Compound; Case; Theory; Remark; Bader net charge Q_ads [e]; Δφ on adsorption [eV]; ω_max of the adsorbate (harmonic) [cm⁻¹]
Ir(Me-amd)(CO)2 adsorbed on Ir(111) precovered with 23.6 B per nm²; 1.61 nm² cell, Me-amd: N,N'-dimethylacetamidinate; rev-vdW-DF2; "the surface itself rearranges; the layer rearranges into a higher form than its reference, and a lower one may exist; the search may have missed a lower arrangement of the layer"; -1.06; -0.96; 3049
(CH3)3CNH2 adsorbed on the Mo(110) surface precovered with 1.8 × 10^14 CH2CHCHCH2/cm²; periodic surface cell of 1.12 square nanometres; rev-vdW-DF2; the layer has a lower arrangement that the search missed; -0.03; -0.67; 3323